| crystal | space group | case | method | remark | result |
|---|---|---|---|---|---|
| Fe2AlSi | P4/mmm | -2.4% biaxial strain in the (100) plane | DFT-LDA | - | frequency of the lowest Γ-point optical mode (negative values denote imaginary frequencies) 231.1 cm⁻¹ |
| Co2Ir2Sb4TeSe3 | P1 | - | revPBE0 | doubtful: it includes the strain energy of another functional's geometry | alloy formation enthalpy from the R3 parent compounds Ir4Sb4TeSe3 and Co4Sb4TeSe3 2.748 meV atom⁻¹ |
| RhCu4Al5 | P4/m | - | DFT-LDA | - | D(E) averaged from about 0.2 eV below to about 0.2 eV above EF 0.224 states/eV per atom |
| SrCaPt2Ge2Si4 | Amm2 | - | optB88-vdW | - | volume per atom 19 Å^3/atom |